GGA-PBEsol predicts that the (010) facet of ZrTa (space group No. 65) (9.5 Å thick layer) has an average nearest-neighbor distance of 2.840 Å, a z_max − z_min of the slab's atomic positions of 7.521 Å and a shortest interatomic contact of 2.699 Å.
GGA-PBE predicts that the (010) facet of ZrTa2C3 (space group No. 71) (6.8 Å thick layer) has an average nearest-neighbor distance of 2.197 Å, a z_max − z_min of the slab's atomic positions of 4.682 Å and a shortest interatomic contact of 2.099 Å.
GGA-PBEsol gives the (110) facet of ordered W0.5Mo0.5Ge0.5Si1.5 (space group No. 99) (6.8 Å thick layer) an average nearest-neighbor distance of 2.538 Å, a z_max − z_min of the slab's atomic positions of 4.988 Å and a shortest interatomic contact of 2.492 Å.
GGA-PBE predicts that the (010) facet of WMn2B4 (space group No. 71) (4.6 Å thick layer) has an average nearest-neighbor distance of 1.948 Å, a z_max − z_min of the slab's atomic positions of 3.206 Å and a shortest interatomic contact of 1.755 Å.